First-principles data

When Ac2O2Te (space group I4/mmm, #139) (temperature: 300, bands: hse06, carriers: holes, doping: 19) is calculated with phonons at Γ and the response to a field (r2SCAN), the static dielectric constant used in AMSET is 18.7 and the effective polar optical phonon energy is 30 meV.

When Cs2Ni3S4 (space group Fmmm, #69) (temperature: 600, bands: hse06, carriers: electrons, doping: 21) is calculated with phonons at Γ and the response to a field (r2SCAN), the static dielectric constant used in AMSET is 8.5 and the effective polar optical phonon energy is 11 meV.

We ran phonons at Γ and the response to a field (r2SCAN) on Li4MgSeS2 (space group R3m, #160) (temperature: 300, bands: hse06, carriers: holes, doping: 19) and found that its static dielectric constant used in AMSET is 10.0 and its effective polar optical phonon energy is 45 meV.

We ran phonons at Γ and the response to a field (r2SCAN+D4) on Bi2SeS2 (space group R-3m, #166) (temperature: 300, bands: hse06, carriers: electrons, doping: 19) and found that its static dielectric constant used in AMSET is 59.7 and its effective polar optical phonon energy is 26 meV.